Computed values

ordered Y2In0.5Al0.5 (space group P-6m2)
functional: r2SCAN
remark: without LO-TO splitting
highest Γ-point phonon frequency: 234 cm-1